DFT results

According to GGA-PBE, NiTi₂ZrSi₄ (Pmm2, orthorhombic) (remark: doubtful: it includes the strain energy of another functional's geometry) has an E_f of -0.44 eV/atom.